Simulation summary

Task: estimate the r2SCAN result for WMoO6 in P2_1/c, #14.
Answer: energy of formation -2.19 eV/atom

Task: estimate the r2SCAN result for Li2BaAl2O2N2 in P4_2/m, #84.
Answer: energy of formation -1.97 eV/atom

Q: What does r2SCAN give for Sr3La3Zn2RuO12 in Cm?
A: The energy of formation is -2.73 eV/atom.

Q: What does r2SCAN give for CaDyScO4 in Pnma, #62?
A: The energy of formation is -3.68 eV/atom.

Q: What does r2SCAN give for Hg4Ti2Te3S in P-3m1?
A: The energy of formation is -0.55 eV/atom.

Task: estimate the r2SCAN result for MgScHfN3 in C2/m, #12.
Answer: energy of formation -1.84 eV/atom

Q: What does r2SCAN give for Ir2OsAs2S4 in P2_1/c, #14 (spin polarisation off)?
A: The energy of formation is -0.59 eV/atom.

Task: estimate the HSE06 result for BeAl2SiN4 in I-42m, #121.
Answer: energy of formation -1.36 eV/atom

Q: What does r2SCAN give for Cu3Zn2TaO6 in C2/m, #12?
A: The energy of formation is -1.59 eV/atom.

Task: estimate the r2SCAN result for TaVB2 in Pbcm, #57.
Answer: energy of formation -0.86 eV/atom

Task: estimate the PBEsol result for ThGe in Fm-3m.
Answer: energy of formation -0.75 eV/atom

Task: estimate the r2SCAN result for Ru3Ge4As3 in Im-3m.
Answer: energy of formation -0.24 eV/atom